- Pt7Ni5 (Pmm2), +2% biaxial strain in the (010) plane, other dimensions held: HSE12 calculated bandgap energy 0.00 eV
- trigonal Ru$_2$IrO$_6$ (P-3m1), +1.6% biaxial strain in the (0001) plane, other dimensions held: DFT (r2SCAN) density of states within about 0.2 eV of the Fermi energy 0.335 states/eV per atom, ⟨σ$_∥$⟩ (tension positive) 10.52 GPa